Crystal; Space group; Case; Theory; Remark; Result
free-standing ZrO2 slab (parent phase: monoclinic P21/c, orientation: (001), cation layers: 6); -; 2×1 cell, bare, 2 Dy_Zr + 1 V_O per 54 Å² cell, dopants in the second cation layer; one-shot HSE06 on r²SCAN+rVV10 orbitals and geometries; "the same calculation in r2SCAN+rVV10 missed its lab check; includes a lasting rearrangement of the host; includes the doped film's leaving its phase with the dopants in the middle"; segregation energy of dysprosium relative to the middle of the film, negative if favourable -0.311 eV per Dy
Ir adatom on Ni(100); -; -; r²SCAN+rVV10; this method missed its lab check on metal adatoms; atomic adsorption energy with respect to the isolated atom (negative means binding) -6.236 eV
H-terminated Si(100)-(2×1) (one H per dimer atom); -; band of the symmetric C-H stretch of CH3 bonded to O (2 modes per cell) at the reacting site after the step Si-H* + SiPh(OMe)3 → Si-SiPh(OMe)2* + MeOH, 1.2 nm² per periodic cell; r²SCAN+rVV10; the product may have lower forms; "harmonic vibrational frequency (intensity-weighted average) 2972 1/cm; anharmonic vibrational frequency in the Morse approximation 2838 1/cm; harmonic frequency with H replaced by D 2132 1/cm"
bixbyite indium sesquioxide; Ia-3; defect pair of Ga replacing In and Mo replacing In, charge +1, spin 1, on the In site with 6 O at a mean 2.18 Å and the In site with 6 O at a mean 2.19 Å, about C1 symmetry, nucleus: O with 1 Mo at 2.00 Å, 1 Ga at 2.24 Å and 2 In at 2.24 to 2.27 Å, 2.0 Å from the atom with the most spin; HSE06; the sign means little, as η is near 1; "¹⁷O C_Q 2.63 MHz; asymmetry of the EFG tensor 0.97"
a-C:H with a hydrogen content of 36 at.% (simulation cell C96H54); -; reaction C=C + HBr → C(Br)-CH of one molecule with one C=C bond, at one 1.34 Å bond picked for a low transition state, with the attacked C bonded to 3 C, and the double bond's other C to 1 H and 2 C at angles of 119° and 126° to the bond; PBE0-D3(BJ) on r²SCAN+rVV10 geometries; the glass is a bond-switching model; "theoretical Γ-point band gap of the cell before the molecule is introduced 4.30 eV; theoretical zone-centre energy gap of the cell before the neighbouring molecule reacts 4.32 eV; theoretical gamma-point energy gap of the simulation cell at the TS geometry 2.03 eV; theoretical E_g(Γ) of the product cell 4.12 eV"
amorphous Ga2O3; -; "O atom (bonded to 3 Ga; 3.86 Å from the defect) at an O vacancy holding two H (charge 0; as two H on metals; the missing O was bonded to 3 Ga; nearest metals Ga at 1.7 Å, Ga at 2.1 Å, Ga at 2.9 Å, Ga at 3.2 Å and Ga at 3.5 Å)"; HSE06 on r²SCAN geometries; "such values missed their lab check; a learned potential made the glass"; NQCC C_Q for ¹⁷O 5.23 MHz
V_Al defect in the interface region of Al2O3 on Al0.25Ga0.75N(0001); -; 4.1 Å inside Al0.25Ga0.75N from its N-polar (000-1) interface with Al2O3 (interface 2), bonded to 4 N; HSE06; "one site in one model; a broken-symmetry spin state"; "net magnetic moment (spin only) in charge state +1 0.00 μ_B; R_min(N-N) across the vacancy (charge +1) 3.56 Å; maximum Hirshfeld spin moment on a single atom (N), charge state +1 0.77 μ_B"
amorphous oxide of In and Ga in the atomic ratio 3:1; -; "Ga atom (bonded to 4 O; 3.90 Å from the defect) at an O vacancy holding one H (charge +1; as H on metal; the missing O was bonded to 3 In and 1 Ga; nearest metals In at 2.1 Å, Ga at 2.2 Å, In at 2.2 Å, In at 2.5 Å and In at 3.4 Å)"; r2SCAN; "such values missed their lab check; a learned potential made the glass"; "C_Q(⁷¹Ga) -15.4 MHz; asymmetry η_Q of the quadrupole coupling tensor 0.51"
splitting of Ga(OH)F(H2O)-OGa(OH)2(H2O) (Ga2O3 model cluster) at the Ga–O bond by H2O2 (its O–O bond remaining unbroken) under aqueous conditions; -; 3 additional explicit H₂O, etchant at 1 mol L⁻¹, path starting with binding of the new group at the metal center; PBE0-D3(BJ)/SMD//B3LYP-D4; "this method missed its lab check; includes the metal's uptake of water; the metal may hold too few waters; forms with a further bridge, which can be much lower, were left out"; Gibbs free energy change from the separated reactants to the product complex at 25 °C 7.8 kJ mol⁻¹
α-quartz SiO2(10-10) bearing 7.6 vicinal Si-OH per nm²; -; "C atom (in C2H6In; bonded to 3 H and In; one of 2 alike) of the adsorbed product of the step O-H* + InMe3 → O-InMe2* + CH4, adsorbate coverage of 0.76 per nm²"; r²SCAN on r²SCAN+rVV10 geometries; the product may have lower forms; "Q_Bader of C (ground state) -0.32 e; Bader charge of C with the core hole (hole charge included) -1.22 e; number of electrons gained by the adsorbate on core-hole formation from Bader analysis, which overestimates the charge transfer 0.11"
NbB2 (niobium diboride); P6/mmm; Ag replacing Nb; r2SCAN; "not checked against measurements; the ideal crystal is unstable in this method"; Ag impurity formation energy, referenced to bulk Ag and bulk Nb 4.44 eV
gaseous NbCl5(SMe2); -; name: pentachloro(dimethyl sulfide)niobium; PBE0-D3(BJ)//ωB97X-D3(BJ); not checked against measurements; "vertical IP 9.67 eV; vertical electron affinity (VEA) 2.50 eV; adiabatic electron affinity E_ea 2.89 eV; anion VDE 3.12 eV"